Simulation summary

RuSi (No. 12), recoil-free γ-ray resonance absorption by ruthenium-99 by r²SCAN → δ(Ru) relative to metallic Ru -0.37 mm/s, eQV_zz(Ru) -0.67 mm/s, EFG tensor eigenvalue Vzz for Ru -8.61 ×10²¹ V/m², Ru quadrupolar asymmetry parameter ηQ 0.16